According to PBEsol, the band of the bend of CH bonded to two C and Ru (mixed with the C-C stretch of CH bonded to two C and Ru; the highest in wavenumber of 5 such; 2 modes per cell) at the reacting site before the step O-Ru(C5H5)* + H2O + H2O → O-Ru(OH)* + CpH + H2O (earlier: RuCp2 binds at O-H and loses Cp as CpH) on α-cristobalite SiO2(101) slab bearing 4.9 single silanols (≡Si-OH) per square nanometer of surface (supercell cross-section 1.6 nm²) (remark: not checked against measurements; rough, from few k-points) has an IR band intensity per simulation cell (sum over both field directions parallel to the surface) of 2.9 km/mol.